| formula | space group | system | functional | remark | average electron effective mass [m_e] |
|---|---|---|---|---|---|
| LiBGeO4 | I-4 | (001) biaxial strain, ε = -2.4% | r2SCAN+D3(BJ) | - | 0.58 |
| ZnSn3O4 | P4mm | - | r2SCAN+rVV10 | doubtful | 0.52 |
| Li2GeTeO6 | R3 | (0001) biaxial strain, ε = -1% | LAK | - | 0.52 |
| ordered Hg0.25Zn0.75S | P3m1 | +1.5% (0001) biaxial strain, out-of-plane dimension fixed | PBE | - | 0.11 |
| ordered Hf0.75Zr0.25O2 | Amm2 | uniaxial strain ∥ [100]: -0.8% | r2SCAN+rVV10 | - | 0.90 |
| TaNbO5 | Cm | - | AM05 | - | 0.59 |
| Ba3BAsO3 | P63/mmc | - | PBE | - | 0.89 |
| Zr2GeSiO8 | Cmmm | - | PBE | - | 0.43 |